KSmS2 (space group R-3m) / PBEsol+U / magnetic moment: 1.24 μB/atom
MgCrCl6 (space group R-3) / GGA-PBEsol / magnetic moment: 0.25 μB/atom
Sc6TiV3Ag2 (space group I4mm) / GGA-PBEsol (remark: not the ground state; doubtful) / magnetic moment: 0.58 μB/atom
Nb2VS2Se4 (space group P3m1) / DFT-LDA / magnetic moment: 0.04 μB/atom
Pr2Zr2O5S2 (space group I4/mmm), at a pressure of 10 GPa / r²SCAN / magnetic moment: 0.36 μB/atom
RuNiSi (space group P4/nmm), using the PtNiSi cell parameters / r²SCAN / magnetic moment: 0.55 μB/atom
MgNiSn2O6 (space group R3) / r2SCAN+rVV10 / magnetic moment: 0.20 μB/atom
Co5AlCu (space group I4mm) / AM05 / magnetic moment: 0.92 μB/atom
MnFeS2 (space group P-4m2), -1% (001) biaxial strain / rev-vdW-DF2+SOC (remark: not the ground state; doubtful: the run may have ended in a false, metastable or unconverged electronic or spin state) / magnetic moment: 0.21 μB/atom
MoPt3Co2 (space group P-6m2) / AM05 / magnetic moment: 0.74 μB/atom
FeNbF6 (space group Fm-3m), spin-polarized, FM / DFT-LDA / magnetic moment: 0.38 μB/atom
CrAl2 (space group Pnma), ↑↓↑↓ spin stacking of (010) planes / DFT-LDA / magnetic moment: 0.00 μB/atom
ZrMnGe (space group I4/mmm), +2.25% axial strain along [001] at fixed cross-section / BEEF-vdW / magnetic moment: 0.70 μB/atom
MnFeCo4Ga2 (space group R-3m), R-3m-ordered, unlike-pair fraction 100% / GGA-PBEsol / magnetic moment: 1.14 μB/atom
La2CrIr3P4 (space group P-4m2) / r²SCAN / magnetic moment: 0.29 μB/atom
Mn6GaGe (space group P4/mmm), +2% (100) biaxial strain / HSE / magnetic moment: 1.02 μB/atom
MnCoGe (space group P6_3/mmc), under uniaxial strain of -2.25% in the [11-20] direction / SOGGA / magnetic moment: 0.94 μB/atom [experiment: unstrained MnCoGe (Ni2In type, P63/mmc): saturation moment per atom 0.92 μB (approximate)]
Fe5Pb (space group P4/mmm), spins ferromagnetic / vdW-DF / magnetic moment: 2.06 μB/atom
Ta3Ni (space group Pm-3n), using the Ta3Ru cell parameters / r²SCAN / magnetic moment: 0.00 μB/atom
V3NbFe2 (space group P4/mmm) / r²SCAN (remark: doubtful) / magnetic moment: 0.06 μB/atom
Ti2PtAl3 (space group P63/mmc) / r²SCAN (remark: doubtful) / magnetic moment: 0.44 μB/atom
Pb2FeTaO6 (space group P4/mmm) / r²SCAN (remark: not the ground state) / magnetic moment: 0.48 μB/atom
TaMnPd6 (space group P4/mmm), at a pressure of 10 GPa / HSE / magnetic moment: 0.59 μB/atom
MnCo2Al2Ga2 (space group P-4m2) / TASK / magnetic moment: 0.47 μB/atom